Calculated properties

crystal & case & method & remark & log10 of the ratio of the uptake rate on bare Si to that on Al₂O₃ at 400 °C \\
\hline
bare Si(100), with buckled dimers (p(2×2)) versus amorphous Al2O3 with 7.2 OH per nm² & initial uptake of Si2H6 with no inhibitor, precursor at 10 Pa & transition-state theory on r2SCAN+rVV10 (no better than guessing on published processes) & this method missed its lab check on sticking probabilities; first steps on ideal surfaces, not a film's selectivity; one patch of a glass that a learned potential made; the slab has a lower form; this approach missed its lab check on selectivity & 6.1 \\